First-principles data

According to PBEsol, Al2Ga3N3O3 [Pmm2] has an average high-frequency dielectric constant of 4.225 and a mean long-wavelength refractive index of 2.055. At the evGW0@r²SCAN level, Al5N2P3 [Imm2] (on the lattice of Al5N2As3) shows a computed E_g (direct) of 1.278 eV. At the HSE06 level, ZnAl4Sb4S [R3m] (+3.38% shear strain between [0001] and [1-100]) shows an average nearest-neighbor distance of 2.556 Å, a shortest Zn–neighbor distance in the first coordination shell of 2.563 Å and a first-shell Zn bond distance (max.) of 2.650 Å. At the r²SCAN-L level, HgCd3Te4 [Pmm2] (remark: doubtful: it includes the strain energy of another functional's geometry) shows a formation enthalpy of -0.43 eV atom⁻¹. According to HSE06+BSE, lanthanum vanadate [P4/nbm] (at 1.5 GPa) (remark: doubtful) has an electron–hole binding energy of the lowest direct excitonic state of 1.024 eV and a n_BSE(589 nm) of 2.289. At the HSE06 level, Ba3OS2 [P-3m1] shows a computed band gap of 3.11 eV. According to TM, ScBN2 [R3m] (remark: doubtful) has an electron effective mass m* of 1.59 mₑ. At the PBEsol level, Cu2CdSiTe3S [Cm] shows a formation enthalpy of -0.22 eV atom⁻¹. At the PBEsol level, ordered Zn0.4Cd0.6Se0.2S0.8 [Cm] shows a computed band gap of 1.14 eV. According to r2SCAN, BaLaZn2Ge2 [P-3m1] has a c-axis resistivity scaling figure of merit (ρ_0λ) of 110.9 10⁻¹⁶ Ω m². According to PBEsol, NaAgCaPbCl6 [R3] has an elastic tensor component C44 of 9.56 GPa, a highest zone-center phonon frequency of the computed cell of 228.8 cm^-1, a formation energy referenced to the R3 phases of Na2CaPbCl6 and Ag2CaPbCl6 of 2.423 meV atom⁻¹, a polycrystalline Poisson's ratio ν (Hill average) of 0.387, a longitudinal acoustic velocity (polycrystalline average) of 3.321 km/s and a transverse wave speed c_T in a polycrystalline solid of 1.425 km/s. At the LDA (VWN) level, phosphorus [P2/m] shows an electronic density of states near the Fermi level (within about 0.4 eV) of 0.065 states/eV per atom. According to HSE06, Mg2Zn2SnSiO8 [C2/m] has a formation enthalpy of -2.18 eV atom⁻¹. At the r2SCAN level, ordered In0.4Al0.6P0.6Sb0.4 [R3m] shows an atomic volume of 25.9 Å³ per atom. At the PBEsol level, ordered CsLi2As0.5Sb0.5 [Pmm2] shows a min. optical phonon freq. at Γ (imag. as negative) of 30.35 cm^-1. According to PBEsol, PtSnS [Pca21] (remark: doubtful) has an average high-frequency dielectric constant of 19.74 and a mean long-wavelength refractive index of 4.443. According to HISS, potassium metagallate [P63/mmc] has a computed E_g (direct) of 6.258 eV. At the HSE06+D3(BJ) level, ordered TiS0.5Se1.5 [Pm] shows an atomic volume of 19.7 Å³ per atom. At the HSE12s level, ordered Ta4Al0.5Ga0.5Ge [P422] shows an atomic volume of 16.7 Å³ per atom. At the r2SCAN level, ordered In0.25Ga0.75P [P3m1] (-3.6% biaxial strain in the (10-10) plane) shows an atomic volume of 20.5 Å³ per atom. According to PET-MAD-S 1.6 (machine-learned potential), Ag2HfCl6 [R-3] has a formation enthalpy of -1.46 eV atom⁻¹. According to MS-PBEl, BaAgSb [P-6m2] has an electronic density of states near the Fermi level (within about 0.2 eV) of 0.154 states/eV per atom and a ⟨v_F⟩ of 2.042 10⁵ m/s. According to r2SCAN, CrBiO4 [C2/c] has a net magnetic moment μ of 0.17 Bohr magnetons per atom. According to vdW-DF, BaSrPBr [R3m] (remark: without LO-TO splitting) has a maximum zone-center phonon frequency (no LO-TO splitting) of 234 cm^-1.